Computed values

Within r²SCAN, the (11-20) surface of CuPt-ordered InGaAs2 in R3m is found to have an E$_{surf}$ of 0.57 J/m2.
The (100) surface of Be2GeSiP4 in I-4 was studied in r²SCAN, where its E$_{surf}$ equals 1.24 J/m2.
Within r²SCAN, the (013) surface plane of O14 P2 Sr2 Te2 Zn3 in P2$_1$/c, no. 14 is found to have an E$_{surf}$ of 0.79 J/m2.
The (001) surface plane of La2 Ni1 O6 Rh1 in P2$_1$/c, no. 14 was studied in r²SCAN, where its E$_{surf}$ equals 1.47 J/m2.
Within r²SCAN+rVV10, the (311) surface of CCl2F2 in Fdd2 is found to have an E$_{surf}$ of 0.10 J/m2.
The (0001) surface plane of Al1 B2 in P6/mmm, no. 191 was studied in r²SCAN, where its E$_{surf}$ equals 1.04 J/m2.
Within r²SCAN, the (211) surface of BaSrInSbO6 in F-43m is found to have an E$_{surf}$ of 1.46 J/m2.
Within r²SCAN, the (110) surface plane of Cd1 Pd3 Zr2 in P4/mmm, no. 123 is found to have an E$_{surf}$ of 1.28 J/m2.